[DFT-r2SCAN] CaGa3 (P63/mmc): states at the Fermi level per eV per atom of its element (Ca 3d) = 0.50, states at the Fermi level per eV per atom of its element (Ga 4s) = 0.055, states at the Fermi level per eV per atom of its element (Ga 4p) = 0.45
[DFT-r2SCAN] hexagonal Zr6FeAl2H10 (P-62c): plasma frequency = 1.34 eV, rms Fermi velocity = 1.61 ×10⁵ m/s, resistivity times mean free path = 48.2 ×10⁻¹⁶ Ω m², lowest plasma frequency = 1.18 eV, highest plasma frequency = 1.62 eV, resistivity times mean free path along best axis = 32.7 ×10⁻¹⁶ Ω m²
[DFT-r2SCAN] monoclinic La6Au2CO (P21/c): bulk modulus = 69 GPa
[DFT-r2SCAN] monoclinic Na2Cu(CO3)(PO4) (P21/m): net magnetic moment = 0.0 μB/atom